Relaxed structures from a DFT study of C on B's site at the perfect screw dislocation in BN (F-43m)

They can include metastable forms and reference structures, such as a clean host or a free molecule. Learned potentials proposed many of the starting structures, and made any amorphous part.

The defect in the perfect supercell (B287CN288, net moment 1 μB), relaxed in r2SCAN:
576
Lattice="13.2641 -12.5055 0 13.2641 12.5055 0 0 0 10.2107" pbc="T T T"
N 13.263 -10.944 0
B 14.738 -10.422 0
N 10.316 -8.86 0.001
N 14.738 -8.858 0.001
B 11.79 -8.338 0.001
B 16.212 -8.336 0.001
N 7.369 -6.775 0
N 11.79 -6.775 0.001
N 16.213 -6.773 0.002
B 8.842 -6.254 0
B 13.264 -6.254 0.002
B 17.685 -6.25 0.006
N 8.842 -4.69 0
N 13.263 -4.69 0.002
N 17.674 -4.686 0.014
B 5.895 -4.169 -0.001
B 10.316 -4.169 0.001
B 14.736 -4.168 0.004
B 19.131 -4.157 0.037
N 5.895 -2.606 -0.001
N 10.316 -2.606 0
N 14.736 -2.605 0.003
N 19.144 -2.595 0.019
B 7.368 -2.084 -0.001
B 11.789 -2.085 0.001
B 16.208 -2.083 0.006
B 20.612 -2.063 0.037
N 2.947 -0.521 -0.001
N 7.368 -0.521 -0.001
N 11.79 -0.522 -0.001
N 16.21 -0.521 0.004
N 20.626 -0.513 0.014
N 25.052 -0.524 0
B -0.001 -0.001 -0.001
B 4.421 0 -0.001
B 13.263 0 0
B 17.682 0.002 0.006
B 22.104 -0.002 0.006
N 4.421 1.564 0
N 17.684 1.563 0.002
N 22.106 1.561 0.002
B 5.895 2.085 -0.001
B 14.737 2.084 -0.001
B 19.158 2.085 0.003
B 23.58 2.082 0.001
N 5.896 3.65 0
N 19.159 3.647 0.001
B 20.633 4.168 0.001
N 8.795 7.849 0.01
B 12.527 -10.422 1.277
N 12.527 -8.859 1.277
N 16.948 -8.858 1.277
B 9.579 -8.338 1.277
B 14.001 -8.338 1.277
N 9.58 -6.775 1.277
N 14.001 -6.774 1.278
N 18.421 -6.773 1.28
B 6.632 -6.253 1.276
B 11.053 -6.254 1.277
B 15.473 -6.253 1.28
B 19.892 -6.252 1.284
N 6.632 -4.69 1.276
N 11.053 -4.691 1.277
N 15.47 -4.689 1.282
N 19.884 -4.686 1.296
B 8.106 -4.169 1.276
B 12.526 -4.169 1.278
B 16.939 -4.167 1.289
B 21.354 -4.158 1.312
N 3.684 -2.606 1.275
N 8.105 -2.606 1.276
N 12.526 -2.606 1.278
N 16.942 -2.603 1.286
N 21.362 -2.596 1.296
B 5.158 -2.084 1.275
B 9.579 -2.085 1.276
B 13.999 -2.084 1.279
B 18.411 -2.077 1.292
B 22.841 -2.082 1.284
N 0.736 -0.522 1.275
N 5.158 -0.521 1.276
N 9.579 -0.521 1.275
N 14 -0.522 1.277
N 18.417 -0.517 1.286
N 22.842 -0.521 1.279
B 2.21 -0.001 1.276
B 6.632 0 1.275
B 11.053 0 1.275
B 15.473 0 1.279
B 19.89 0.007 1.288
B 24.317 -0.001 1.277
N 2.21 1.563 1.276
N 6.632 1.564 1.275
N 11.053 1.563 1.273
N 15.474 1.563 1.277
N 19.894 1.566 1.282
N 24.317 1.562 1.277
B 3.684 2.084 1.276
B 8.106 2.084 1.274
B 12.527 2.084 1.273
B 16.947 2.085 1.278
B 21.369 2.084 1.279
N 8.105 3.649 1.273
N 12.528 3.646 1.271
N 16.949 3.647 1.276
N 21.37 3.647 1.277
B 5.158 4.169 1.278
B 9.578 4.171 1.267
B 14.001 4.168 1.272
B 18.422 4.168 1.277
N 9.574 5.743 1.261
N 14.002 5.731 1.27
N 18.423 5.731 1.275
B 11.051 6.254 1.264
B 15.475 6.252 1.272
N 11.04 7.817 1.261
N 15.475 7.815 1.272
B 12.524 8.336 1.266
B 16.948 8.336 1.274
N 12.525 9.899 1.272
B 14 10.42 1.274
N 8.842 1.563 2.55
B 10.316 2.084 2.547
N 10.316 3.648 2.543
N 14.739 3.646 2.549
B 11.791 4.168 2.544
N 11.79 5.731 2.541
N 16.213 5.731 2.55
B 8.842 6.253 2.546
B 13.265 6.252 2.544
N 13.263 7.815 2.543
B 10.315 8.337 2.546
B 14.738 8.336 2.547
N 14.737 9.899 2.55
N 13.263 -10.943 2.553
B 14.737 -10.422 2.553
N 10.316 -8.859 2.554
N 14.737 -8.858 2.554
B 11.79 -8.338 2.554
B 16.211 -8.337 2.554
N 7.369 -6.774 2.553
N 11.79 -6.775 2.554
N 16.21 -6.774 2.556
B 8.843 -6.254 2.553
B 13.263 -6.254 2.555
B 17.683 -6.253 2.558
N 8.842 -4.69 2.553
N 13.262 -4.69 2.556
N 17.679 -4.688 2.562
B 5.895 -4.169 2.551
B 10.316 -4.169 2.553
B 14.734 -4.169 2.558
B 19.151 -4.167 2.57
N 5.895 -2.606 2.552
N 10.316 -2.606 2.553
N 14.735 -2.605 2.557
N 19.153 -2.602 2.565
N 23.579 -2.606 2.552
B 2.947 -2.085 2.551
B 7.368 -2.085 2.552
B 11.789 -2.085 2.553
B 16.207 -2.083 2.56
B 20.628 -2.078 2.57
N 2.947 -0.521 2.552
N 7.368 -0.521 2.552
N 11.79 -0.522 2.552
N 16.209 -0.52 2.558
N 20.629 -0.517 2.562
N 25.053 -0.522 2.552
B -0.001 -0.001 2.552
B 4.421 0 2.552
B 8.842 0 2.551
B 13.263 -0.001 2.553
B 17.682 0.003 2.56
B 22.105 0.001 2.558
N 4.421 1.563 2.552
N 13.264 1.562 2.55
N 17.684 1.565 2.556
N 22.106 1.563 2.555
B 5.895 2.084 2.552
B 14.737 2.084 2.552
B 19.157 2.086 2.557
B 23.58 2.083 2.554
N 5.895 3.648 2.552
N 19.159 3.648 2.554
B 7.369 4.168 2.552
B 16.212 4.168 2.551
B 20.633 4.168 2.554
N 7.368 5.732 2.552
B 17.686 6.252 2.551
N 8.84 7.818 2.552
N 17.686 7.815 2.55
B 11.79 10.42 2.551
B 12.527 -10.422 3.83
N 12.527 -8.859 3.83
N 16.948 -8.858 3.83
B 9.579 -8.338 3.83
B 14.001 -8.338 3.83
N 9.579 -6.775 3.83
N 14 -6.774 3.831
N 18.421 -6.774 3.832
B 6.632 -6.253 3.829
B 11.053 -6.253 3.83
B 15.474 -6.253 3.833
N 6.632 -4.69 3.829
N 11.053 -4.69 3.83
N 15.473 -4.69 3.835
N 19.894 -4.689 3.836
B 8.105 -4.169 3.829
B 12.526 -4.169 3.832
B 16.946 -4.168 3.838
B 21.373 -4.171 3.829
N 3.684 -2.606 3.827
N 8.105 -2.606 3.829
N 12.526 -2.606 3.831
N 16.945 -2.605 3.837
N 21.368 -2.604 3.836
B 5.158 -2.084 3.828
B 9.579 -2.085 3.829
B 13.999 -2.084 3.832
B 18.419 -2.083 3.839
B 22.843 -2.086 3.833
N 0.736 -0.522 3.828
N 5.158 -0.521 3.828
N 9.579 -0.522 3.828
N 13.999 -0.521 3.831
N 18.42 -0.52 3.837
N 22.843 -0.522 3.832
B 2.21 -0.001 3.829
B 6.631 0 3.828
B 11.053 -0.001 3.827
B 15.472 0.001 3.832
B 19.894 0.001 3.838
B 24.317 -0.001 3.83
N 2.21 1.563 3.829
N 6.632 1.563 3.828
N 11.054 1.56 3.824
N 15.474 1.563 3.83
N 19.895 1.564 3.834
N 24.317 1.562 3.83
B 3.684 2.084 3.829
B 8.106 2.084 3.827
B 12.527 2.083 3.825
B 16.947 2.085 3.831
B 21.369 2.084 3.832
N 8.106 3.647 3.825
N 12.529 3.645 3.821
N 16.948 3.647 3.829
N 21.37 3.647 3.831
B 5.158 4.169 3.83
B 9.582 4.165 3.82
B 14.002 4.167 3.824
B 18.422 4.168 3.83
N 9.583 5.727 3.813
N 14.004 5.73 3.821
N 18.423 5.731 3.829
B 11.057 6.25 3.817
B 6.632 6.253 3.833
B 15.476 6.252 3.824
N 11.059 7.814 3.813
N 15.477 7.815 3.823
B 12.53 8.335 3.82
B 16.949 8.336 3.826
N 12.528 9.899 3.825
B 14.001 10.42 3.827
N 13.263 -10.943 5.106
B 14.737 -10.422 5.106
N 10.316 -8.859 5.106
N 14.738 -8.858 5.106
B 11.79 -8.338 5.107
B 16.212 -8.337 5.107
N 7.369 -6.775 5.106
N 11.79 -6.775 5.107
N 16.212 -6.774 5.108
B 8.842 -6.254 5.106
B 13.264 -6.253 5.108
B 17.686 -6.253 5.11
N 8.842 -4.69 5.106
N 13.264 -4.69 5.108
N 17.686 -4.689 5.113
B 5.895 -4.169 5.105
B 10.316 -4.169 5.106
B 14.738 -4.169 5.11
B 19.164 -4.17 5.116
N 5.895 -2.606 5.105
N 10.316 -2.606 5.106
N 14.736 -2.605 5.109
N 19.159 -2.606 5.114
N 23.581 -2.608 5.103
B 2.947 -2.085 5.104
B 7.368 -2.085 5.105
B 11.789 -2.085 5.106
B 16.209 -2.084 5.111
B 20.635 -2.089 5.116
N 2.947 -0.521 5.105
N 7.368 -0.521 5.105
N 11.789 -0.522 5.105
N 16.21 -0.521 5.11
N 20.632 -0.523 5.113
N 25.054 -0.522 5.105
B -0.001 -0.001 5.105
B 4.421 0 5.105
B 8.842 0 5.104
B 13.263 0 5.106
B 17.683 0.001 5.11
B 22.106 -0.002 5.109
N 4.421 1.563 5.105
N 8.842 1.562 5.103
N 13.264 1.562 5.104
N 17.684 1.563 5.109
N 22.106 1.562 5.108
B 5.895 2.085 5.105
B 10.318 2.081 5.099
B 14.737 2.084 5.105
B 19.158 2.083 5.109
B 23.58 2.083 5.107
N 5.895 3.648 5.105
N 10.321 3.638 5.093
N 14.738 3.647 5.103
N 19.159 3.646 5.107
B 7.371 4.169 5.104
B 11.793 4.165 5.096
B 16.211 4.169 5.104
B 20.633 4.167 5.107
N 7.371 5.731 5.103
N 11.798 5.726 5.09
N 16.212 5.731 5.103
B 8.851 6.247 5.091
B 13.268 6.251 5.096
B 17.685 6.253 5.104
N 8.849 7.811 5.07
N 13.274 7.814 5.093
N 17.686 7.816 5.104
B 10.324 8.33 5.091
B 14.741 8.335 5.099
N 14.739 9.9 5.102
B 11.79 10.418 5.104
B 12.527 -10.423 6.382
N 12.527 -8.859 6.383
N 16.949 -8.857 6.383
B 9.579 -8.339 6.383
B 14.001 -8.337 6.383
N 9.579 -6.775 6.383
N 14.002 -6.774 6.384
N 18.424 -6.773 6.384
B 6.632 -6.253 6.382
B 11.053 -6.254 6.383
B 15.476 -6.253 6.385
N 6.632 -4.69 6.381
N 11.053 -4.69 6.383
N 15.478 -4.689 6.388
N 19.905 -4.691 6.39
B 8.105 -4.169 6.382
B 12.526 -4.169 6.384
B 16.953 -4.168 6.388
B 21.405 -4.194 6.377
N 3.684 -2.606 6.38
N 8.105 -2.606 6.381
N 12.526 -2.606 6.383
N 16.948 -2.605 6.388
N 21.374 -2.614 6.39
B 5.158 -2.084 6.381
B 9.579 -2.084 6.382
B 13.999 -2.084 6.384
B 18.421 -2.084 6.386
B 22.842 -2.091 6.385
N 0.736 -0.522 6.381
N 5.158 -0.521 6.381
N 9.579 -0.521 6.381
N 14 -0.521 6.383
N 18.422 -0.522 6.388
N 22.843 -0.524 6.384
B 2.21 0 6.381
B 6.631 0 6.381
B 11.053 0 6.381
B 15.473 0 6.384
B 19.896 -0.006 6.388
B 24.316 -0.003 6.382
N 2.21 1.563 6.382
N 6.632 1.564 6.381
N 11.053 1.562 6.379
N 15.474 1.563 6.382
N 19.896 1.559 6.387
N 24.317 1.561 6.383
B 3.684 2.085 6.382
B 8.106 2.085 6.38
B 12.527 2.084 6.379
B 16.947 2.084 6.383
B 21.37 2.081 6.385
N 8.107 3.646 6.378
N 12.528 3.646 6.376
N 16.948 3.647 6.382
N 21.37 3.645 6.383
B 5.16 4.17 6.382
B 9.586 4.162 6.367
B 14.001 4.168 6.378
B 18.422 4.168 6.382
N 9.595 5.704 6.353
N 14.002 5.731 6.376
N 18.422 5.731 6.381
B 11.061 6.247 6.363
B 6.637 6.255 6.385
B 15.475 6.252 6.378
N 11.084 7.81 6.353
N 15.476 7.815 6.378
B 12.535 8.332 6.367
B 16.948 8.336 6.38
N 12.528 9.898 6.378
B 14 10.42 6.379
N 8.928 7.755 7.511
N 11.791 5.73 7.65
B 8.864 6.27 7.621
B 10.306 8.31 7.621
N 13.263 -10.944 7.658
B 14.738 -10.422 7.658
N 10.316 -8.861 7.659
N 14.739 -8.858 7.659
B 11.79 -8.339 7.659
B 16.213 -8.336 7.659
N 7.369 -6.775 7.658
N 11.79 -6.775 7.659
N 16.215 -6.772 7.661
B 8.842 -6.254 7.659
B 13.264 -6.253 7.66
B 17.692 -6.25 7.661
N 8.842 -4.69 7.658
N 13.264 -4.69 7.66
N 17.698 -4.687 7.671
B 5.895 -4.169 7.657
B 10.316 -4.169 7.659
B 14.738 -4.169 7.661
B 19.174 -4.16 7.656
N 5.895 -2.606 7.657
N 10.316 -2.606 7.658
N 14.737 -2.605 7.661
N 19.16 -2.606 7.665
N 23.574 -2.615 7.655
B 2.947 -2.085 7.657
B 7.368 -2.084 7.657
B 11.789 -2.084 7.659
B 16.21 -2.084 7.662
B 20.629 -2.102 7.656
N 2.947 -0.521 7.657
N 7.368 -0.521 7.657
N 11.789 -0.522 7.658
N 16.21 -0.521 7.661
N 20.634 -0.535 7.67
N 25.051 -0.525 7.658
B 4.421 0 7.657
B 8.842 0 7.657
B 13.263 0 7.658
B 17.683 0 7.662
B 22.106 -0.008 7.66
N 4.421 1.564 7.658
N 8.842 1.563 7.656
N 13.264 1.563 7.657
N 17.684 1.563 7.66
N 22.105 1.558 7.661
B 5.896 2.086 7.657
B 10.317 2.085 7.655
B 14.737 2.084 7.657
B 19.158 2.083 7.661
B 23.579 2.081 7.659
N 10.318 3.646 7.652
N 14.738 3.647 7.656
N 19.159 3.646 7.659
N 5.897 3.651 7.658
B 7.373 4.175 7.655
B 11.79 4.169 7.652
B 16.211 4.168 7.657
B 20.633 4.167 7.659
N 7.375 5.74 7.655
N 16.212 5.731 7.656
B 13.263 6.252 7.652
B 17.685 6.252 7.657
N 13.265 7.814 7.652
N 17.685 7.816 7.657
B 14.737 8.335 7.654
N 14.737 9.899 7.656
B 11.786 10.414 7.655
B 13.262 12.503 7.657
B 12.526 -10.424 8.935
N 12.527 -8.86 8.935
N 16.951 -8.854 8.935
B 9.579 -8.339 8.935
B 14.001 -8.338 8.935
N 9.579 -6.775 8.935
N 14.002 -6.774 8.936
N 18.432 -6.76 8.938
B 6.632 -6.253 8.934
B 11.053 -6.254 8.935
B 15.476 -6.253 8.937
N 6.632 -4.69 8.934
N 11.053 -4.691 8.935
N 15.475 -4.689 8.938
B 8.105 -4.169 8.934
B 12.526 -4.169 8.936
B 16.948 -4.166 8.942
N 3.684 -2.606 8.933
N 8.105 -2.606 8.934
N 12.526 -2.606 8.936
N 16.946 -2.604 8.94
B 5.158 -2.084 8.933
B 9.579 -2.084 8.934
B 13.999 -2.084 8.936
B 18.416 -2.081 8.944
B 22.85 -2.103 8.934
N 0.736 -0.522 8.933
N 5.158 -0.521 8.934
N 9.579 -0.521 8.934
N 14 -0.521 8.935
N 18.42 -0.521 8.94
N 22.834 -0.536 8.938
B 2.21 0 8.934
B 6.632 0 8.933
B 11.053 0 8.933
B 15.473 0 8.936
B 19.893 -0.001 8.941
B 24.315 -0.007 8.934
N 2.211 1.564 8.934
N 6.632 1.564 8.933
N 11.053 1.563 8.932
N 15.474 1.563 8.935
N 19.895 1.561 8.937
N 24.314 1.558 8.935
B 3.686 2.086 8.934
B 8.106 2.086 8.932
B 12.527 2.084 8.932
B 16.947 2.084 8.935
B 21.369 2.082 8.936
N 8.106 3.65 8.931
N 12.527 3.647 8.93
N 16.948 3.647 8.934
N 21.37 3.645 8.935
B 5.163 4.173 8.935
B 9.58 4.174 8.926
B 14.001 4.168 8.931
B 18.422 4.168 8.934
N 9.579 5.739 8.924
N 14.001 5.731 8.93
N 18.422 5.731 8.934
B 6.651 6.252 8.934
B 11.05 6.255 8.925
B 15.474 6.252 8.931
N 11.046 7.813 8.924
N 15.475 7.815 8.931
B 12.522 8.334 8.926
B 16.948 8.336 8.932
N 12.524 9.898 8.931
B 13.999 10.419 8.931
N 19.905 -4.656 8.985
N 21.34 -2.626 8.985
C 21.224 -4.066 9.181
N 23.576 -2.607 10.209
B 2.947 -2.085 10.209
B 8.842 0 10.209
N 8.842 1.564 10.208
N 13.264 1.562 10.209
B 10.316 2.085 10.207
N 10.316 3.649 10.204
N 14.738 3.647 10.208
B 7.37 4.167 10.208
B 11.79 4.169 10.205
B 16.211 4.168 10.209
N 7.369 5.735 10.209
N 11.79 5.731 10.203
N 16.212 5.731 10.208
B 8.834 6.252 10.189
B 13.263 6.252 10.204
B 17.685 6.252 10.209
N 13.262 7.815 10.204
N 17.686 7.815 10.209
B 10.314 8.344 10.189
B 14.736 8.336 10.206
N 14.737 9.899 10.208
B 11.791 10.42 10.208
